First-principles data

rock-salt strontium telluride in Fm3̄m; DFT-r2SCAN; DOS effective mass of electrons mde: 0.93 m₀; effective electron mass mn* in the direction of lowest mass: 0.367 m₀; effective electron mass mn* in the direction of largest mass: 0.367 m₀; CB to CB+1 separation ΔE at the CBM k-point: 2.38 eV; DOS effective mass md* for holes: 1.352 m₀; lowest hole effective mass in any crystal direction: 0.677 m₀
YCo₂B₂ in I4/mmm; DFT-r2SCAN; phonon-limited resistivity at 300 K along the most conductive direction (r2SCAN): 9.57 μΩ cm; resistivity anisotropy ρ_max/ρ_min (r2SCAN): 1.55; r2SCAN electron-phonon resistivity at 77 K in the Ziman approximation: 1.11 μΩ cm; phonon-limited temperature coefficient of resistivity α (r2SCAN, 300 K): 0.441 % per K; Drude relaxation time at 300 K (r2SCAN): 20.8 fs; r2SCAN plasma frequency: 4.34 eV